Simulation summary

wurtzite GaN in P63mc, interstitial Ti, charge +3, spin 1/2, about Cs symmetry, nucleus: Ga with 4 N at 1.83 to 2.21 Å, 1 Ti at 2.46 Å and 3 Ga at 2.63 to 2.72 Å, 2.46 Å from the atom with the most spin
functional: DD-PBE0 on HSE06 geometries
remark: the isotropic part lacks core polarization
gallium-69 contact hyperfine constant: -23.7 MHz
dipolar hyperfine coupling T(⁶⁹Ga) (A∥ = A_iso + 2T): 13.1 MHz

beta-Ga2O3 in C2/m, vacancy of Ga, charge 0, spin 1/2, on the Ga site with 4 O at a mean 1.84 Å, about C1 symmetry, nucleus: Ga with 4 O at 1.83 to 1.85 Å, 3.98 Å from the atom with the most spin
functional: PBEsol on HSE06 geometries
remark: this charge is never the stable one; the isotropic part lacks core polarization
gallium-69 contact hyperfine constant: 6.36 MHz
dipolar hyperfine coupling T(⁶⁹Ga) (A∥ = A_iso + 2T): 1.32 MHz

InGaZnO4 in P2/m, Ir on Ga's site, Ga and Zn ordered in rows, charge +1, spin 1/2, about Cs symmetry, nucleus: Ga with 5 O at 1.85 to 2.20 Å, 3.43 Å from the atom with the most spin, mean of 2 alike
functional: DD-PBE0 on HSE06 geometries
remark: the isotropic part lacks core polarization
gallium-69 contact hyperfine constant: 93.5 MHz
dipolar hyperfine coupling T(⁶⁹Ga) (A∥ = A_iso + 2T): 6.13 MHz